Computed values

crystal	symmetry	case	expt.	functional	remark	result
(010) Ba5S6Sn surface	C2/m	6.6 Å thin film	-	HSE06 hybrid DFT	-	calculated E_gap 1.49 eV
MgPt2	I41/amd	neutral Pt vacancy (next to 6 Mg and 6 Pt), 24-atom cell, Mg-rich	-	MACE-MPA-0 (machine-learned potential)	-	formation enthalpy 0.76 eV
PbCd3SSe3	Pmm2	Cu substituting for Pb, 1 in 4	-	r2SCAN meta-GGA	-	cell parameter a 4.313 Å; cell length b 8.767 Å; c lattice constant 6.117 Å; ⟨dNN⟩ (dopant site, 4-fold coordination) 2.428 Å; atomic volume change ΔΩ/Ω0 -4.542 %
W2Ir3Zn	P4/mmm	neutral W-on-Zn antisite, 24-atom cell, from the pure elements	-	PET-OMat-S (machine-learned potential)	-	formation enthalpy 0.88 eV
AsIr4La2P3	P-4m2	Sn_As center, 1 in every 4 substituted	-	PET-OMAD-S (machine-learned potential)	-	ΔE_sub 1.07 eV
Ba2O6SnTi	Fm-3m	Ti_i^0 center, 40-atom simulation cell	-	B3LYP	-	calculated HOMO-LUMO gap 1.730 eV; M_tot per cell 2 Bohr magnetons; maximum atom-resolved spin moment 0.787 Bohr magnetons
B2CrTa2	P4/mbm	Ti_Cr center, 1 in every 6 substituted	-	DFT (PBEsol)	-	near-Fermi-level density of states (DOS, window half-width ≈ 0.4 eV) 0.317 states/eV per atom
Ti2MoC2Si	P3m1	neutral Mo-on-Ti antisite (site 3 of 4), 48-atom cell, from the pure elements	-	r2SCAN+rVV10	-	formation enthalpy 1.74 eV
(100) BaP4Pd2 surface	I4/mmm	3.4 Å thin film	-	rVV10	doubtful	near-Fermi-level density of states (DOS, window half-width ≈ 0.2 eV) 0.364 states/eV per atom
In2BP3	I-4m2	(100) surface, 3.7 Å film	-	DFT (PBEsol)	-	ionization energy 4.57 eV
AgInSrZn2	Imm2	-	-	r2SCAN meta-GGA	-	near-Fermi-level density of states (DOS, window half-width ≈ 0.2 eV) 0.489 states/eV per atom
Ca6Sc2N2BiSb3	C2	-	-	PET-OMat-S (machine-learned potential)	-	highest Γ-point phonon frequency of the simulation cell 476.1 cm⁻¹; formation energy referenced to the Immm phases of Ca3ScNSb2 and Ca3ScNBi2 0.975 meV/atom
CoPt8	I4/mmm	(100) surface, 8.2 Å film	-	HSE06 hybrid DFT	-	near-Fermi-level density of states (DOS, window half-width ≈ 0.2 eV) 0.576 states/eV per atom; near-EF spin polarization -20.82 %; maximum atom-resolved spin moment 2.518 Bohr magnetons
(010) NbPtSi surface	Pnma	5.7 Å thin film	-	HSE06 hybrid DFT	-	near-Fermi-level density of states (DOS, window half-width ≈ 0.2 eV) 0.542 states/eV per atom
C5Hf2NbTa2	I4/mmm	Vac_Nb^0 center, 50-atom simulation cell	-	r2SCAN meta-GGA	-	near-Fermi-level density of states (DOS, window half-width ≈ 0.4 eV) 0.217 states/eV per atom
(100) Ir5Ta surface	Cmmm	3.9 Å thin film	-	DFT (PBEsol)	-	surface energy 3.44 J m⁻²
Hf4Se8Te2Zr	P3m1	Vac_Hf^0 center (site 2 of 4), 45-atom cell, μi = μi(pure element)	-	r2SCAN+D3(BJ)-ATM	-	formation enthalpy 5.16 eV
(110) AgSeY2 surface	Cmcm	11.7 Å thin film	-	r2SCAN+SOC	-	work function Φ 2.84 eV
(110) Cu2MgY surface	Fm-3m	9.3 Å thin film	-	DFT (PBEsol)	-	work function Φ 3.17 eV
Hf2MoS8Sn	C2/m	Vac_S^0 center (next to 2 Hf and 1 Mo), 24-atom simulation cell	-	DFT (PBEsol)	-	near-Fermi-level density of states (DOS, window half-width ≈ 0.4 eV) 0.345 states/eV per atom
(10-10) Al2B6Mg surface	P6/mmm	18.2 Å thin film	-	r2SCAN meta-GGA	-	work function Φ 5.11 eV
wolframite-type iron orthovanadate	P2/c	Va_Fe^0 center, 24-atom simulation cell	undoped FeVO4 (phase I, P-1): band gap 2.1 eV	r2SCAN+rVV10	not the ground state	calculated largest gap near EF 0.737 eV; calculated HOMO-LUMO gap 0.737 eV
(11-20) La2Y3 surface	R-3m	5.4 Å thin film	-	HSE06 hybrid DFT	doubtful: it includes the strain energy of another functional's geometry	surface energy 0.98 J m⁻²
Ca3HfTi2Ir3Ga3	Imm2	-	-	DFT (PBEsol)	-	isotropic shear modulus μ (Hill approximation) 53.30 GPa; VRH-averaged elastic modulus E 141.1 GPa; highest Γ-point phonon frequency of the simulation cell 309.6 cm⁻¹; formation energy referenced to the F-43m phases of CaTiIrGa and CaHfIrGa -0.168 meV/atom; Poisson's ratio (Voigt–Reuss–Hill average) 0.323; longitudinal sound velocity vl (polycrystalline) 4.558 km s⁻¹